α-cristobalite SiO2(101) with 4.9 single silanols per nm², band of the O-H stretch of weakly hydrogen-bonded OH bonded to Si (2 modes per cell) at the reacting site before the step O-H* + Mo(NtBu)2(NMe2)2 → O-Mo(NtBu)2(NMe2)* + HNMe2, 1.6 nm² cell; r²SCAN+rVV10 (remark: not checked against measurements); infrared intensity (per cell, field normal to the surface) 35 km/mol
2×1 Si(001) surface (clean except at the reaction site), band of the Si-H stretch of SiH bonded to three Si (one mode per cell) at the reacting site before the step H* + H* → H2(g) (at neighbouring atoms of two dimers in one row (Si-H and Ge-H)), cell area 2.4 nm²; GGA-PBEsol (remark: not checked against measurements); infrared intensity (per cell, field normal to the surface) 11 km/mol